Σ43 (335)[1-10] symmetric tilt grain boundary in fcc Au / DFT-r2SCAN (remark: a lower structure may exist) / distance from the center of the largest interstitial hole to the nearest nucleus: 2.25 Å
the Σ3 (77-2)/(1 1 10)[1-10] asymmetric tilt grain boundary in bcc Ta / DFT-r2SCAN / distance from the center of the largest interstitial hole to the nearest nucleus: 2.06 Å
(437̄4) TB in h.c.p. Ru / DFT-r2SCAN (remark: a lower structure may exist; may depend on the cell's size) / distance from the center of the largest interstitial hole to the nearest nucleus: 2.03 Å
[010]-axis (301) symmetric tilt GB in rutile-structured SnO₂ / DFT-r2SCAN / distance from the center of the largest interstitial hole to the nearest nucleus: 2.12 Å
Sigma-3 (441)/(225)[11̄0] asymmetric tilt grain boundary in face-centered cubic Rh / DFT-r2SCAN / distance from the center of the largest interstitial hole to the nearest nucleus: 2.04 Å
Σ49 (9-14)[11-2] symmetric tilt grain boundary in fcc Al / DFT-r2SCAN / distance from the center of the largest interstitial hole to the nearest nucleus: 2.40 Å
(101̄2) twin boundary in WC-type MoP / DFT-r2SCAN / distance from the center of the largest interstitial hole to the nearest nucleus: 2.06 Å
Σ3 (221̄)/(001) ATGB with a [11̄0] tilt axis in bcc-Mo / DFT-r2SCAN / distance from the center of the largest interstitial hole to the nearest nucleus: 2.11 Å
the Σ89 (13 3 0)[001] symmetric tilt grain boundary in bcc W / DFT-r2SCAN / distance from the center of the largest interstitial hole to the nearest nucleus: 2.34 Å
Σ9 (111)/(-1-15)[1-10] asymmetric tilt grain boundary in rock-salt HfN / DFT-r2SCAN (remark: a lower structure may exist) / distance from the center of the largest interstitial hole to the nearest nucleus: 2.16 Å
the asymmetric 90.0° tilt grain boundary about [110], (-1 1 0)/(0 0 -1) in CsCl-type NiAl / DFT-r2SCAN / maximum interstitial hole radius, hole centre to nearest atom centre: 2.09 Å
the Σ29 (423)[11-2] symmetric tilt grain boundary in fcc Ir / DFT-r2SCAN / distance from the center of the largest interstitial hole to the nearest nucleus: 2.22 Å
Σ9 (552)/(-1-12)[1-10] asymmetric tilt grain boundary in CsCl-type IrAl / DFT-r2SCAN / distance from the center of the largest interstitial hole to the nearest nucleus: 2.15 Å
(314̄4) twin boundary in WC-type TaN / DFT-r2SCAN (remark: a lower structure may exist) / distance from the center of the largest interstitial hole to the nearest nucleus: 2.10 Å
Σ11 (441)/(-2-25)[1-10] asymmetric tilt grain boundary in CsCl-type RuAl / DFT-r2SCAN / distance from the center of the largest interstitial hole to the nearest nucleus: 2.13 Å
(224̄1)[11̄00] symmetric tilt grain boundary in hcp Re / DFT-r2SCAN (remark: a lower structure may exist) / distance from the center of the largest interstitial hole to the nearest nucleus: 2.03 Å